Nb4N3 [I4/mmm], Li migration by the vacancy mechanism, on Nb's site, paired with a vacancy of Nb, rich limits set by the pure elements or spontaneous vacancies, ignoring other compounds by optB86b-vdW on r²SCAN geometries (remark: the same calculation in r2SCAN missed its lab check; diffusion in real samples may be far faster) => activation energy of diffusion with equilibrium vacancies (Nb-rich) 5.45 eV, activation energy of diffusion with equilibrium vacancies (N-rich) 3.44 eV
NTa [#187], Pd diffusion by exchange with a vacancy, N-substitutional, in a pair with V_N, rich limits at Δμ$_{i}$ = 0 or zero vacancy formation energy, whichever is reached first, without other compounds by PBEsol on r²SCAN geometries (remark: the same calculation in r2SCAN missed its lab check; diffusion in real samples may be far faster) => activation energy of diffusion with equilibrium vacancies (Ta-rich) 5.11 eV, activation energy of diffusion with equilibrium vacancies (N-rich) 7.78 eV
AlNi [#221], Y diffusion by exchange with a vacancy, Al-substitutional, in a pair with V_Al, rich limits at Δμ$_{i}$ = 0 or zero vacancy formation energy, whichever is reached first, without other compounds by optB86b-vdW on r²SCAN geometries (remark: the same calculation in r2SCAN missed its lab check; diffusion in real samples may be far faster) => activation energy of diffusion with equilibrium vacancies (Ni-rich) 2.21 eV, activation energy of diffusion with equilibrium vacancies (Al-rich) 3.27 eV
HfN [Fm-3m], Rh migration by the vacancy mechanism, on N's site, paired with a vacancy of N, rich limits set by the pure elements or spontaneous vacancies, ignoring other compounds by PBEsol on r²SCAN geometries (remark: the same calculation in r2SCAN missed its lab check; diffusion in real samples may be far faster) => activation energy of diffusion with equilibrium vacancies (Hf-rich) 3.30 eV, activation energy of diffusion with equilibrium vacancies (N-rich) 5.20 eV